First-principles data

DFT (r2SCAN) run on Au2Nb (space group Cmcm, No. 63), Cu-on-Au substitution, 1 in 24 finished: substitution energy = 0.45 eV
hybrid DFT (HSE06) run on cubic In2O3, Ag-on-In substitution (site 1 of 2), 1 in 16 (remark: doubtful: it includes the strain energy of another functional's geometry) finished: substitution energy = 5.48 eV
hybrid DFT (HSE06) run on ordered GaAs0.75Sb0.25 (space group I-42m, No. 121), Pb-on-Ga substitution, 1 in 20 (remark: doubtful: it includes the strain energy of another functional's geometry) finished: substitution energy = 1.98 eV
DFT (r2SCAN) run on TlFe2S2 (space group I4/mmm, No. 139), Ni-on-Fe substitution, 1 in 10 finished: substitution energy = -0.04 eV
hybrid DFT (HSE06) run on CdMgSSe (space group P4/mmm, No. 123), Au-on-Mg substitution, 1 in 8 finished: substitution energy = 4.16 eV
DFT (r2SCAN) run on CdPb2SeTe2 (space group P-3m1, No. 164), Sb-on-Te substitution, 1 in 8 finished: substitution energy = 1.57 eV
PET-OMat-S (machine-learned potential) run on InAlB4N6 (space group P3m1), Zn substituting for Al, 1 in 4 finished: substitution energy = 3.44 eV
PET-OMat-S (machine-learned potential) run on YRh2NiB (space group P2/m), Cu substituting for Ni, 1 in 6 finished: substitution energy = 0.49 eV
hybrid DFT (HSE06) run on Ni3Si4 (space group R-3m, No. 166), Al-on-Si substitution (6-fold site), 1 in 16 finished: substitution energy = -0.33 eV
SevenNet-l3i5 (machine-learned potential) run on Ta2GeO6 (space group Cc, No. 9), S-on-O substitution (site 4 of 6), 1 in 24 finished: substitution energy = 4.49 eV
hybrid DFT (HSE06) run on ordered Zr0.2Ti0.8 (space group C2/m, No. 12), Sc-on-Ti substitution, 1 in 24 finished: substitution energy = 0.25 eV
DFT (r2SCAN) run on ZnIr2Y3Mg3 (space group P31m, No. 157), La-on-Y substitution, 1 in 9 finished: substitution energy = 0.18 eV